First-principles data

Crystal & Symmetry & Method & Result \\
\hline
triclinic CrIn$_{2}$F$_{5}$ & P$\bar{1}$ & r2SCAN+U & Cr–F nearest-neighbor distance 1.89 Å; In–F nearest-neighbor distance 2.36 Å \\
hexagonal Sc$_{7}$As$_{3}$ & P6$_{3}$mc & r2SCAN meta-GGA & Sc–As nearest-neighbor distance 2.70 Å \\
orthorhombic AgRbCs$_{2}$Cl$_{5}$ & Cmc2$_{1}$ & r2SCAN+rVV10 & Ag–Cl nearest-neighbor distance 2.46 Å; Rb–Cl nearest-neighbor distance 3.26 Å; Cs–Cl nearest-neighbor distance 3.36 Å \\
tetragonal PdCu$_{2}$Cl$_{4}$ & I4/m & r2SCAN meta-GGA & Cu–Cl nearest-neighbor distance 2.31 Å; Pd–Cl nearest-neighbor distance 2.35 Å \\
rhombohedral Rh$_{2}$La$_{3}$ & R$\bar{3}$ & r2SCAN meta-GGA & La–Rh nearest-neighbor distance 2.90 Å \\
hexagonal InV$_{4}$C$_{2}$S & P$\bar{6}$m2 & r2SCAN meta-GGA & V–C nearest-neighbor distance 2.01 Å; V–S nearest-neighbor distance 2.40 Å; V–In nearest-neighbor distance 2.92 Å \\
rhombohedral VZr$_{3}$Se$_{6}$ & R$\bar{3}$ & r2SCAN meta-GGA & V–Se nearest-neighbor distance 2.62 Å; Zr–Se nearest-neighbor distance 2.70 Å \\
orthorhombic In$_{4}$Au$_{3}$Ca$_{2}$Ge$_{2}$ & Cmmm & r2SCAN meta-GGA & Au–Ge nearest-neighbor distance 2.47 Å; Au–In nearest-neighbor distance 2.80 Å; Ca–Ge nearest-neighbor distance 3.26 Å \\
monoclinic ordered Rb$_{0.5}$Na$_{1.5}$AgSb & Pm & r2SCAN+rVV10 & Ag–Sb nearest-neighbor distance 2.70 Å; Na–Sb nearest-neighbor distance 3.19 Å; shortest Na–Na bond length 3.32 Å; Rb–Ag nearest-neighbor distance 3.44 Å \\
Mo2AlGe3 & P1 & r2SCAN meta-GGA & Al–Ge nearest-neighbor distance 2.57 Å; Mo–Ge nearest-neighbor distance 2.58 Å \\
orthorhombic MoUC$_{2}$ & Pnma & r2SCAN meta-GGA & Mo–C nearest-neighbor distance 2.15 Å; U–C nearest-neighbor distance 2.39 Å \\
trigonal Li$_{2}$BaMgP$_{2}$O$_{8}$ & P$\bar{3}$ & r2SCAN meta-GGA & P–O nearest-neighbor distance 1.54 Å; Li–O nearest-neighbor distance 1.97 Å; Mg–O nearest-neighbor distance 2.11 Å; Ba–O nearest-neighbor distance 2.82 Å \\
orthorhombic Rh$_{2}$Ce$_{3}$Si$_{2}$ & Pbcm & r2SCAN meta-GGA & Rh–Si nearest-neighbor distance 2.50 Å; Ce–Rh nearest-neighbor distance 2.87 Å; Ce–Si nearest-neighbor distance 3.02 Å \\
rhombohedral Al$_{2}$CaAs$_{2}$ & R$\bar{3}$m & r2SCAN meta-GGA & Al–As nearest-neighbor distance 2.52 Å; Ca–As nearest-neighbor distance 3.00 Å \\
ZrMn2GeC & Cmcm & r2SCAN meta-GGA & Mn–C nearest-neighbor distance 1.86 Å; Mn–Ge nearest-neighbor distance 2.41 Å; Zr–C nearest-neighbor distance 2.47 Å \\
monoclinic Sc$_{5}$As$_{2}$ & C2/c & r2SCAN meta-GGA & Sc–As nearest-neighbor distance 2.68 Å \\
monoclinic La$_{4}$GeSbTe$_{2}$ & P2/m & r2SCAN+rVV10 & La–Ge nearest-neighbor distance 3.09 Å; La–Sb nearest-neighbor distance 3.19 Å; La–Te nearest-neighbor distance 3.26 Å \\
monoclinic C$_{8}$H$_{14}$N$_{2}$O$_{9}$Sr & C2/c & r2SCAN+rVV10 & O–H nearest-neighbor distance 0.97 Å; C–H nearest-neighbor distance 1.09 Å; C–O nearest-neighbor distance 1.24 Å; C–N nearest-neighbor distance 1.34 Å; Sr–O nearest-neighbor distance 2.52 Å \\
rhombohedral Ag$_{3}$RbCs$_{2}$P$_{2}$ & R$\bar{3}$m & r2SCAN+rVV10 & Ag–P nearest-neighbor distance 2.44 Å; Cs–P nearest-neighbor distance 3.48 Å; Cs–Rb nearest-neighbor distance 3.95 Å \\
orthorhombic Zn$_{2}$MgCa$_{2}$ & Immm & r2SCAN meta-GGA & shortest Zn–Zn bond length 2.53 Å; Mg–Zn nearest-neighbor distance 2.88 Å; Ca–Zn nearest-neighbor distance 3.17 Å \\
Hf5CoSn3 & P63/mcm & r2SCAN meta-GGA & Hf–Co nearest-neighbor distance 2.58 Å; shortest Hf–Hf bond length 2.88 Å; Hf–Sn nearest-neighbor distance 2.97 Å \\
monoclinic ULi$_{2}$SeS$_{2}$ & C2/m & r2SCAN meta-GGA & Li–S nearest-neighbor distance 2.65 Å; Li–Se nearest-neighbor distance 2.69 Å; U–S nearest-neighbor distance 2.69 Å \\
Rh5Ga2P & Pbam & r2SCAN meta-GGA & Rh–P nearest-neighbor distance 2.30 Å; Rh–Ga nearest-neighbor distance 2.48 Å \\
La3Ir4Ga2 & C2/m & r2SCAN meta-GGA & Ir–Ga nearest-neighbor distance 2.53 Å; La–Ir nearest-neighbor distance 2.91 Å \\
L12 RhMn$_{3}$ & - & r2SCAN meta-GGA & shortest Mn–Mn bond length 2.71 Å; Mn–Rh nearest-neighbor distance 2.71 Å \\
Ca2Zn3Sn & Fmmm & r2SCAN meta-GGA & shortest Zn–Zn bond length 2.54 Å; Zn–Sn nearest-neighbor distance 2.71 Å; Ca–Zn nearest-neighbor distance 3.14 Å; Ca–Sn nearest-neighbor distance 3.23 Å \\
rhombohedral Sn$_{2}$SbTe & R$\bar{3}$m & r2SCAN+rVV10 & Sn–Sb nearest-neighbor distance 3.04 Å; Sn–Te nearest-neighbor distance 3.15 Å \\
orthorhombic Al$_{2}$Au$_{6}$Ag & Amm2 & r2SCAN meta-GGA & Au–Al nearest-neighbor distance 2.53 Å; Ag–Au nearest-neighbor distance 2.84 Å \\
monoclinic ordered Sr$_{1.5}$Ca$_{0.5}$Ni & C2/m & r2SCAN+rVV10 & shortest Ni–Ni bond length 2.28 Å; Ca–Ni nearest-neighbor distance 2.87 Å; Sr–Ni nearest-neighbor distance 2.97 Å \\
monoclinic Fe$_{12}$Ca$_{2}$P$_{7}$ & Pm & r2SCAN meta-GGA & Fe–P nearest-neighbor distance 2.20 Å; Ca–P nearest-neighbor distance 2.80 Å \\
monoclinic C$_{18}$H$_{10}$Br$_{2}$N$_{2}$O$_{4}$ & P2$_{1}$/c & r2SCAN+rVV10 & H–O nearest-neighbor distance 1.05 Å; C–H nearest-neighbor distance 1.08 Å; C–O nearest-neighbor distance 1.22 Å; C–N nearest-neighbor distance 1.34 Å; shortest C–C bond length 1.36 Å; C–Br nearest-neighbor distance 1.89 Å \\
Sr2PdGe3 & Fmmm & r2SCAN meta-GGA & Pd–Ge nearest-neighbor distance 2.47 Å; Sr–Ge nearest-neighbor distance 3.36 Å \\